KGe2VCl8 (#2) was studied in r2SCAN+U+rVV10, where its electron DOS effective mass equals 4.9 m₀, its effective density of states at the conduction band edge at 300 K equals 2.7e+20 per cm³, its separation between the lowest conduction band and the next one of the same spin equals 1.18 eV, its energy distance to the bottom of the conduction band of opposite spin equals 1.20 eV, its valence-band hole effective mass equals 2.7 m₀ and its hole DOS mass mdh equals 2.4 m₀.

Within r2SCAN+rVV10, CsEuZnTe3 (#63) is found to have an electronic density of states N(EF) with SO coupling of 0.60 per eV per atom.

Within r2SCAN, Pd3AuAl4 (#146) is found to have a G-modulus of 71.0 GPa, a tensile modulus of 186 GPa, a Poisson's ratio (μ) of 0.31, a crystal density of 8.76 g cm⁻³, an inverse volume compressibility of 161 GPa and a universal elastic anisotropy index of 0.05.

Within r2SCAN, Li2InSn (Pmmn) is found to have a worst-axis ρ0λ of 23.2 ×10⁻¹⁶ Ω m².

Within r2SCAN, hexagonal MoP is found to have a NN Mo–P separation of 2.45 angstrom.

Ba3Nb2O5S2 (#139) was studied in r2SCAN, where its reflectivity for light of wavelength 450 nm equals 14 %, its reflectivity for light of wavelength 550 nm equals 9 %, its reflectivity for light of wavelength 633 nm equals 3 % and its reflectivity for light of wavelength 650 nm equals 3 %.

The 119Sn Mössbauer resonance in TmMn6Ga2Sn4 (#191) was studied in r2SCAN, where its average isomer shift relative to CaSnO3 or SnO2 equals 1.98 mm/s.

Within HSE06, TlRuSbO6 (P312) is found to have a calculated smallest valence-to-conduction band separation at the same k-point of 0.86 eV.